DFT results

Task: estimate the r2SCAN+rVV10 result for Hf(NMe2)4 adsorbed on GaN(0001), with OH on three in four of the top Ga atoms and H2O on the rest (molecularly adsorbed at 0.95 per nm²) (remark: the slab has an unscreened polarization field; the surface is metastable, as it has a lower form; at best metastable, as a reacted form is lower in r2SCAN+rVV10).
Answer: surface distortion energy 0.10 eV, adsorbate deformation energy 0.22 eV, adsorbate-slab interaction energy, excluding deformation energies -1.10 eV and nonlocal dispersion contribution to the adsorption energy -0.68 eV

Task: estimate the HSE06 on r2SCAN geometries result for an O atom (bonded to 1 In, 2 Ga and 1 Zn at 1.94 to 2.23 Å) in underdense amorphous InGaZnO$_{4}$ of density 5.53 g/cm³ (pristine, quenched model 2) (remark: such values missed their lab check; a learned potential made the glass).
Answer: ¹⁷O C_Q -3.27 MHz

Task: estimate the r2SCAN+rVV10 result for the band of the O-H stretch of OH bonded to Si (2 modes per cell) at the reacting site before the step O-H* + Si(nPr)Cl3 → O-SiCl3* + C3H8 on (101) surface of α-cristobalite SiO$_{2}$ with 4.9 Q³ silanols/nm² (1.6 nm² supercell) (remark: not checked against measurements).
Answer: out-of-plane IR intensity per cell 8.8 km/mol

Task: estimate the PBE0-D3(BJ) result for gaseous Nb(NtBu)(OiPr)3.
Answer: magnitude of the dipole moment 1.57 D, HOMO energy level -6.95 eV, calculated ΔE$_{HOMO}$-LUMO 6.71 eV, zero-point vibrational energy 1106.8 kJ/mol, standard entropy S° at 298 K 686 J/(mol K) and strongest infrared absorption peak, harmonic wavenumber 1169 cm-1

Task: estimate the ωB97M-V/SMD//B3LYP-D4 result for the third transition state in the aqueous cleavage of the Ge-Si bond of Ge(SiH3)2(OH)-SiH3 (a cluster model of SiGe) by F⁻ (3 further explicit waters, etchant at 1 mol/L, associative path; at this point: H transfer).
Answer: IAO-derived charge of the germanium center 0.87 e and IAO charge q(Si) of the leaving atom -0.01 e

Q: What does B2GP-PLYP-D3(BJ)//ωB97X-D3(BJ) give for gaseous C6H5Cl (name: chlorobenzene)?
A: The vertical IE is 9.15 eV and the adiabatic IP is 8.95 eV.

Q: What does rev-vdW-DF2//r2SCAN+rVV10 give for the etch reaction ScF3(s) + 2 HCl(g) → ScFCl2(g) + 2 HF(g) of bulk solid ScF$_{3}$ [Pm-3m] (remark: only r2SCAN+rVV10 has a lab check's verdict)?
A: The ΔE$_{overall}$ per atom removed is 3.60 eV.

Task: estimate the RPBE ΔSCF on r2SCAN+rVV10 geometries result for a surface Ir atom (bonded to 9 Ir, and to C of the adsorbate; 0.1 Å above the adsorbate-free surface's top heavy atom; one of 3 alike) beside intact adsorbed CF on bare Ir(111) (coverage 0.98 per nm²) (remark: its lab check passed, but had no case like this).
Answer: Ir 4f7/2 XPS peak position on a Fermi-referenced binding-energy scale calibrated with one measured line 60.55 eV and Ir 4f7/2 binding energy shift relative to the substrate peak -0.26 eV

Q: What does scalar-relativistic r2SCAN give for the isolated neutral K–Cu diatomic system (lowest electronic state found, relative to the separated-atom limit) (remark: not checked against measurements)?
A: The interaction potential at an internuclear distance of 0.2 Å is 10317.4 eV, the interaction potential at an internuclear distance of 0.25 Å is 6359.0 eV, the interaction potential at an internuclear distance of 0.3 Å is 4084.1 eV, the interaction potential at an internuclear distance of 0.35 Å is 2749.0 eV, the interaction potential at an internuclear distance of 0.4 Å is 1937.7 eV and the interaction potential at an internuclear distance of 0.45 Å is 1416.9 eV.

Task: estimate the r2SCAN-D4/SMD//B3LYP-D4 with no outer waters result for the aqueous conversion of [Ru(C2H7NO)(H2O)4]²⁺ (octahedral, singlet, ligand bound by 1 alcohol OH and 1 amine N, protonated at coordinated alcohol O) to [Ru(C2H7NO)(H2O)5]²⁺ (octahedral, singlet, ligand bound by 1 amine N, protonated at alcohol O) (balanced by liquid water; ligand, in any protonation state: ethanolamine) (remark: not checked against measurements).
Answer: ΔG° at 25 °C 16.0 kJ/mol

Q: What does r2SCAN meta-GGA give for slip by 1/6[-1-12] on (111) in ZrN [Fm-3m]?
A: The slip vector magnitude is 1.872 Å.

Q: What does DFT (PBEsol) give for a periodically ordered alloy containing 1 B_Ge per 16 Ge lattice sites in germanium [#227] (F$\bar{4}$3m Ge$_{15}$B cell, zero net charge, [111] tensile loading, transverse and shear stresses relaxed)?
A: The true stress at 1% elongation is 1.34 GPa, the true stress at 2.5% elongation is 3.25 GPa, the true stress at 5% elongation is 6.20 GPa, the true stress at 7.5% elongation is 8.91 GPa, the true stress at 10% elongation is 11.2 GPa and the true stress at 12.5% elongation is 12.8 GPa.

Q: What does r2SCAN+rVV10 give for AlHMe2 adsorbed on bare Si(100), with buckled dimers (p(2×2)) (coverage 0.85 per nm², intact) (remark: at best metastable, as a reacted form is lower in r2SCAN+rVV10)?
A: The surface distortion energy is 0.87 eV, the adsorbate deformation energy is 2.16 eV, the adsorbate-slab interaction energy, excluding deformation energies is -4.55 eV and the nonlocal dispersion contribution to the adsorption energy is -0.34 eV.

Task: estimate the transition-state theory on optB88-vdW//r2SCAN+rVV10 result for the reaction [C4H9S]* + TiCl4 → Cl* + [C4H9S]TiCl3 at a full inhibitor layer of butanethiol (bound by BuSH → C4H9S* + ½ H2; 5.7 per nm²), less one molecule per cell, on bare Ru(0001) (1.57 nm² cell, gas at 10 Pa) (remark: not checked against measurements; each molecule is taken to wait as the bound ion; from a constrained structure, not a true saddle; the adsorbed precursor is ionized, so this holds only at about one per cell; the products lie above the transition state; the separated products may be too high; the top may be a constrained point on the way into the layer; with estimated vibrations).
Answer: log10 of the net rate per site in s⁻¹ at 150 °C, ignoring competing reactions -16.5, log10 of the net rate per site in s⁻¹ at 250 °C, ignoring competing reactions -9.7 and log10 of the net rate per site in s⁻¹ at 350 °C, ignoring competing reactions -5.2

Q: What does RPBE//r2SCAN+rVV10 give for the etch step *PH + HBr(g) → Br (on 2 In) + *PH-H (HBr splitting its H-Br bond) on InP(100)-(2×2), ending in P dimers with one H each (surface unit cell of 1.39 nm²) (remark: not checked against measurements)?
A: The E$_{a}$ from the adsorbed state is 0.56 eV, the transition-state energy relative to the separated reactants is 0.54 eV and the reverse reaction barrier is 1.43 eV.

Task: estimate the HSE06 hybrid DFT result for Ta incorporated on the Ga sublattice in beta-gallium oxide [#12] (Wyckoff position 4i, 6-fold coordinated by O, average bond length 2.00 Å) (remark: a lower state may be missing; a further charge may be stable).
Answer: highest stable charge q 2 e and lowest stable defect charge state 0.00 e

Q: What does transition-state theory on optB88-vdW//r2SCAN+rVV10 give for tricarbonyl(trimethylenemethane)ruthenium adsorbed on a full inhibitor layer of butylphosphonic acid (bound by BuPO3H2 + OH* → PC4H10O3* + H2O; 5.4 per nm²) on a-Al$_{2}$O$_{3}$ with a surface OH coverage of 7.2 per nm² (at a gas pressure of 10 Pa, in a 1.11 nm² simulation cell) (remark: not checked against measurements; one patch of a glass that a learned potential made; the reference layer relaxed to a lower form; the slab has a lower form; with estimated vibrations)?
A: The log10(equilibrium coverage) of the molecularly adsorbed species at 250 °C, as a fraction of sites and with reactions neglected is -7.3.

Q: What does DD-PBE0 on HSE06 geometries give for Si on Hf's site in monoclinic HfO2 [P21/c] (charge -1, spin 1/2, about C1 symmetry, nucleus: O with 3 Hf at 2.07 to 2.15 Å, 2.66 Å from the atom with the most spin)?
A: The ¹⁷O isotropic hyperfine coupling constant is -26.7 MHz, the ¹⁷O dipolar hyperfine coupling T (A∥ = a$_{iso}$ + 2T) is -3.98 MHz, the ¹⁷O quadrupole coupling constant is 0.94 MHz and the spin density integrated over the atom's Voronoi cell is 0.040 electrons.

Q: What does DFT-LDA give for AlN in the wurtzite structure with 12.5% Mg and 12.5% Zr cation substitution and with doped and dopant-free cation planes alternating along c (Al$_{36}$Mg$_{6}$Zr$_{6}$N$_{48}$ periodic cell, no epitaxial constraint, relaxed lattice)?
A: The v$_{L}$ along c at constant D is 9.19 km/s.

Q: What does LAK on r2SCAN geometries give for an O atom (bonded to 3 In at 2.06 to 2.18 Å) (the lower in coupling of 2 such) in amorphous indium zinc oxide with an atomic In:Zn ratio of 5:1 (pristine, quenched model 2) (remark: such values missed their lab check; a learned potential made the glass)?
A: The ¹⁷O C_Q is 3.38 MHz.

Task: estimate the DFT (PBEsol) result for a rutile TiO$_{2}$/HfO$_{2}$ (100) superlattice (space group P2, 3 then 1 cation planes repeated, stress-free, crystal axes of the rutile prototype) (remark: not checked against measurements; the cell is polar, so this may be a frozen ferroelectric's response; undoped rutile TiO2 comes out much too soft).
Answer: ionic contribution to the polarization based on formal charges 22.2 μC/cm2

Task: estimate the DFT (PBEsol) result for wz-Al$_{0.83}$Sc$_{0.17}$N with a cation-site Y concentration of 8.33% (unstressed, disorder represented by a single Al$_{36}$Sc$_{8}$Y$_{4}$N$_{48}$ quasirandom cell) (remark: the same calculation in r2SCAN+rVV10 missed its lab check).
Answer: electromechanical coupling factor kt² 16.8 %

Q: What does scalar-relativistic LDA give for an isolated pair of neutral Ni and Bi atoms (lowest electronic state found, head-on collision, by centre-of-mass energy) (remark: not checked against measurements)?
A: The minimum interatomic separation R$_{min}$ in a collision at 1000 eV is 0.670 Å and the minimum interatomic separation R$_{min}$ in a collision at 3000 eV is 0.4924 Å.

Q: What does r2SCAN meta-GGA give for off-center N_Si in molybdenum disilicide [#139]?
A: The Ω$_{rel}$ (supercell size: 225 sites) is -1.0 Å^3, the minimum interatomic distance between the defect atom and Si is 1.75 Å, the Δr(N), displacement of the defect atom from the site centre is 1.03 Å and the Bader net charge of the nitrogen atom forming the defect is -1.79 e.